GGA-PBEsol gives SbFeO3 in R3c, no. 161 (sheared by +1.5% between the [11-20] and [0001] axes) a magnetic moment of 0.0 μB/atom.
GGA-PBEsol gives a two-dimensional crystal of CuFeCl4 (strained +1% along both in-plane axes) a magnetic moment of 0.8 μB/atom.
BLYP predicts that NbV2MoS6 in R3, no. 146 (biaxial ε_∥ = +1.5%, (0001) plane) (remark: doubtful: it relaxed to a cell whose proportions differ from the given one's by over 8%) has a magnetic moment of 0.3 μB/atom.
WC gives Gd2O2S in I4/mmm, no. 139 a magnetic moment of 2.8 μB/atom.
LDA+U predicts that Mn3TeO6 in R-3, no. 148 (biaxial ε_∥ = +2%, (0001) plane) (remark: not the ground state) has a magnetic moment of 1.5 μB/atom.
GGA-PBEsol gives MnCoNi in P3m1, no. 156 a magnetic moment of 1.2 μB/atom.
GGA-PBE predicts that A15 V3Ga in Pm-3n, no. 223 (biaxial ε_∥ = +1%, (001) plane) (remark: doubtful) has a magnetic moment of 0.0 μB/atom.
AM05 gives gamma′-Fe4C in Pm-3m, no. 221 (uniaxial strain ε = +2.4% along [110]) a magnetic moment of 1.6 μB/atom.
LAK gives FeTaO4 in P2/c a magnetic moment of 0.8 μB/atom.
PBE+U predicts that Tl2CoGe2O6 in C2221, no. 20 has a magnetic moment of 0.3 μB/atom.
GGA-PBEsol predicts that ZrCrNbN3 in Imm2, no. 44 has a magnetic moment of 0.3 μB/atom.
GGA-PBE gives tetragonal Fe2As in P4/nmm (+0.75% biaxial strain in the (001) plane) a magnetic moment of 1.1 μB/atom.